Calculated properties

When Re_5 cluster on the bare WC(0001) surface with W as the outermost layer (lowest form found, unreacted with the surface) is calculated with r²SCAN+rVV10 (remark: this method missed its lab check), the Eb/n relative to isolated adatoms (positive = attractive) is 0.45 eV, the binding energy of one atom to the rest of the adsorbed cluster, relative to an isolated adatom (positive if bound) is 0.67 eV, the E/atom above the bulk metal is 1.24 eV, the binding energy per atom relative to free atoms (positive = bound) is 6.72 eV and the fragmentation energy into adsorbed clusters of 3 and 2 atoms is 1.68 eV.
When the reaction Co(Me-amd)2(g) + 2/3 Si3H8(g) → CoSi2(s) + 2 CH3CHNCH3(g) + 2 HCN(g) + 11/3 H2(g) (Me-amd: N,N'-dimethylacetamidinate) is calculated with optB88-vdW//rev-vdW-DF2 (remark: this method missed its lab check, putting depositions too far uphill), the electronic reaction energy ΔEr is 1.05 eV, the thermodynamic driving force as ΔG of reaction at 200 °C, each gas at 1 bar is -3.10 eV, the thermodynamic driving force as ΔG of reaction at 300 °C, each gas at 1 bar is -3.84 eV and the thermodynamic driving force as ΔG of reaction at 400 °C, each gas at 1 bar is -4.58 eV.
When Y on La's site next to Zr on La's site in hexagonal La2O3 (P-3m1) (in its lowest form at each charge) is calculated with HSE06 (remark: not checked against measurements), the lowest diagonal component of the elastic dipole tensor in its principal axes, for charge state +1 and a Fermi level at the valence band edge (positive if it swells the crystal) is -12.3 eV, the middle eigenvalue of the elastic dipole tensor, charge state +1, EF at the valence band maximum (positive for lattice expansion) is -11.2 eV and the most positive principal value of the elastic dipole tensor for charge state +1, Fermi level pinned at the VBM (positive for an expansive defect) is -2.9 eV.
When 2H-MoS2 (P63/mmc) with Ti on 4.17% of the Mo sites (7.7×10²⁰ cm⁻³) (bulk layered crystal, periodic array of neutral dopants, at the undoped r2SCAN+rVV10 lattice, no spin-orbit coupling) is calculated with HSE06 on r²SCAN+rVV10 geometries (remark: not checked against measurements; one dopant per cell can't show mixed charge states), the number of free carriers per dopant atom in the host bands is 0.00.
When the reaction Ru(chd)(CO)3* → Ru(cyclo[CH2CHCHCHCHCH])(CO)3* + H* on Ru(10-15) precovered with 11.8 H per nm² (1.69 nm² cell, chd: 1,3-cyclohexadiene) is calculated with harmonic transition-state theory on rev-vdW-DF2 (remark: this method missed its lab check on clean surfaces' barriers; an adsorbed state may be short-lived; may be too fast, as any rise to the separated fragments isn't counted), the log10 k_fwd (s⁻¹) at 200 °C is 8.8, the log10 k_fwd (s⁻¹) at 300 °C is 9.7 and the log10 k_fwd (s⁻¹) at 400 °C is 10.4.
We ran HISS on interstitial hydrogen near the interface between GeO₂ and Ge(111) (6.2 Å into the Ge from interface 1, bonded to 2 Ge at charge +1, bonded to 1 Ge at charge -1) (remark: one site in one model; shallow levels aren't counted) and found that its equilibrium trap charge state with EF at Ev of Ge is 1 e and its most stable charge state for a Fermi level at the Ge conduction-band edge is -1 e.
We ran PBEsol on HSE06 geometries on interstitial C (charge 0; spin moment 2 μB; 6.8 Å into the 4H-SiC from the interface at the Si face (0001) of 4H-SiC; nearest its centre are C at 0.0 Å, C at 1.4 Å and Si at 1.8 Å) in a stack of SiO₂/4H-SiC structure with polar interfaces (remark: atoms' shifts narrowly missed their lab check; one small model of the interface) and found that its initial-state Si 2p BE with the defect minus that without it, for one atom 3.1 Å from the defect center is 0.04 eV, its average initial-state C 1s BE shift due to the defect for 3 atoms 3.1 Å from its center is 0.19 eV, its initial-state C 1s BE with the defect minus that without it, for one atom 3.2 Å from the defect center is 0.18 eV and its initial-state Si 2p BE with the defect minus that without it, for one atom 3.4 Å from the defect center is 0.07 eV.
We ran HSE06 on Ge on C's site next to Mg on C's site in C (Fd-3m) (in its lowest form at each charge) and found that its lowest diagonal component of the elastic dipole tensor in its principal axes, for charge state -1 and a Fermi level at the valence band edge (positive if it swells the crystal) is 38.9 eV, its middle eigenvalue of the elastic dipole tensor, charge state -1, EF at the valence band maximum (positive for lattice expansion) is 63.2 eV and its most positive principal value of the elastic dipole tensor for charge state -1, Fermi level pinned at the VBM (positive for an expansive defect) is 64.8 eV.